First-principles data

r²SCAN on r²SCAN+rVV10 geometries run on (2×1)-reconstructed Si(100) surface with each dimer atom capped by one F, surface Si atom (bonded to F and 2 Si, and to C of the adsorbate; 1.4 Å below the adsorbate-free surface's top heavy atom; one of 2 alike) beside reacted C2H4 (inserted into a surface Si-Si bond), areal coverage of 0.85 per square nanometer (remark: other products may be lower) finished: initial-state Bader charge of Si (no core hole) = 1.56 e, final-state partial charge on Si from Bader analysis, including the charge of the core hole = 0.43 e